Simulation summary

At the DFT-r2SCAN level, the Mo₃ZrRb₂O₁₂(110) surface [C2/c] (terminated by O (out of RbMoO), with 2 O, RbMo (out of RbMoO) and RbO beneath, from the bulk band edges) shows a conduction band minimum below the vacuum level of 3.99 eV.